Simulation summary

formula  symmetry  functional  mean atomic volume [Å³/atom]
KIBr2  R-3m  PET-OMAD-S+D3(BJ) (machine-learned potential)  32.1